HSE06-D3(BJ)//r²SCAN+rVV10 run on non-crystalline Si3N4 with 4.3 surface NH2 and 4.3 surface NH per square nanometer, Mo(CO)6 adsorbed on a full inhibitor layer of 1,2,4-triazole (bound by triazole + NH2* → C2H2N3* + NH3; 3.4 per nm²), 1.16 nm² supercell (remark: not checked against measurements; one patch of a glass that a learned potential made; the slab has a lower form) finished: adsorption energy of the intact molecule, negative when bound = -0.68 eV
LAK on r²SCAN geometries run on amorphous InGaZnO4 quenched at 270 K/ps, O atom (bonded to 1 Ga and 3 Zn at 1.90 to 2.06 Å), quenched sample no. 3, free of defects (remark: such values missed their lab check; a learned potential made the glass) finished: ¹⁷O NMR quadrupolar coupling parameter C_Q = 2.25 MHz
r²SCAN+rVV10 run on initially clean, siloxane-terminated α-quartz SiO2(0001) with 2.8 O/nm² replaced by Cl (2 Cl per O), 1.44 nm² surface cell (remark: a rebuilt layer, which a real surface needn't reach) finished: mean Bader charge of added Cl bonded to 1 Si = -0.77 e, mean Cl-Si bond length for added Cl bonded to 1 Si = 2.015 angstrom
ωB97M(2)//PBE0-D3(BJ) run on the gas-phase reaction SiF3(NEtMe) → SiF2(NEtMe) + F finished: ΔH_diss(298 K) of the bond = 674.7 kJ mol⁻¹
ωB97M-V/SMD//B3LYP-D4 with no outer waters and a literature proton hydration energy run on dissociation of [Si(C6H6O7)(OH)3]⁻ into [Si(C6H5O7)(OH)3]²⁻ and H⁺ in water, ligand, in any protonation state: citrate (remark: this method missed its lab check; the method's mean absolute error on like measurements is 4.1 log units) finished: acid dissociation exponent at 25 °C = 4.9, standard molar Gibbs energy of reaction at 25 °C = 28.1 kJ mol⁻¹
transition-state theory on rev-vdW-DF2//r²SCAN+rVV10 run on amorphous Al2O3 with 7.2 OH per nm², reaction O-H* + Mo(NtBu)2(NMe2)2 → O-Mo(NtBu)2(NMe2)* + HNMe2 (Mo(NtBu)2(NMe2)2 = bis(tert-butylimido)bis(dimethylamido)molybdenum), 2.22 nm² cell, gas at 10 Pa (remark: this method missed its lab check on sticking probabilities; includes a surface proton's move; no saddle was found; one patch of a glass that a learned potential made; the path is probably at a poor site; the slab has a lower form) finished: common logarithm of the net per-site reaction rate in s⁻¹ at 150 °C, competition from other reactions ignored = 0.0, common logarithm of the net per-site reaction rate in s⁻¹ at 250 °C, competition from other reactions ignored = 0.0, common logarithm of the net per-site reaction rate in s⁻¹ at 350 °C, competition from other reactions ignored = 0.0, common logarithm of the net per-site reaction rate in s⁻¹ at 450 °C, competition from other reactions ignored = -0.1
rev-vdW-DF2 run on SiH4 + Cl → SiH3 + HCl reaction with all species adsorbed on Si/Ti-terminated Ti5Si3(0001) (remark: the program warned about an electronic state) finished: d_TS(Si-H), breaking bond = 2.05 angstrom, d(H–Cl) at the transition state for the incipient bond = 1.38 angstrom, ν_imag of the transition state (magnitude, slab frozen) = 557 cm-1, net adsorbate charge at the transition state from Bader analysis = -0.96 e, ZPE(TS) − ZPE(reactant state) = -0.09 eV
r²SCAN-D4//ωB97X-D3(BJ) run on gas-phase reaction CH3CH2SH + Si(NH2)4 → NH3 + Si(NH2)3(SCH2CH3), second reactant: a molecular model of an amino group; surface modeled: silicon nitride (remark: not checked against measurements; part of the path wasn't followed, so the barrier may be higher) finished: enthalpy of activation at 298 K (singlet pathway, from separated reactants) = 70.7 kJ mol⁻¹
transition-state theory on optB88-vdW//r²SCAN+rVV10 run on hydroxylated m-ZrO2(-111) slab carrying 4.5 bridging OH per nm², reaction OH* + aniline → NHPh* + H2O, 10 Pa gas pressure, 1.33 nm² cell (remark: not checked against measurements) finished: −k_B d ln k_des/d(1/T) of the gaseous product at 250 °C = 1.08 eV, decadic logarithm of the rate constant for release of the gaseous product from the surface in s⁻¹ at 250 °C = 6.5
HSE06 run on holes self-trapped as a peroxide in the +2 charge state in amorphous gallium zinc oxide (Ga:Zn atomic ratio 1:5), on atoms within a few Å of an O site at the VBM, initial O–Zn bond lengths 1.89, 1.90 and 1.92 Å, E_F at the CBM, relative to the pristine film (remark: a learned potential made the glass; not checked against measurements, and a related check on crystals missed; one site in one model) finished: charged-state formation energy (q = +2) = 3.83 eV
PBEsol run on YPd2Al (#194), r2SCAN-relaxed structure finished: product of bulk resistivity and electron mean free path for current along a, with constant mean free path = 10.5 ×10⁻¹⁶ Ω m², ρλ along the c axis at constant λ = 15.5 ×10⁻¹⁶ Ω m², ratio λ/⟨σ⟩ of mean free path to direction-averaged conductivity (constant λ) = 11.8 ×10⁻¹⁶ Ω m²
HSE06 ΔSCF on r²SCAN+rVV10 geometries run on clean (100) surface of silicon with p(2×2) ordering of buckled dimers, surface Si atom (bonded to 3 Si, and to As of the adsorbate; 0.2 Å below the adsorbate-free surface's top heavy atom) beside reacted AsH3 (split into AsH2 (on Si) and H (on Si)), coverage 0.85 × 10¹⁴ cm⁻² (remark: its lab check passed, but had no case like this; other products may be lower) finished: E_B(Si 2p3/2) (adsorbate-free surface E_vac = 0, calibrated to one experimental line) = 104.22 eV, Si 2p3/2 CLS relative to the substrate component = -0.07 eV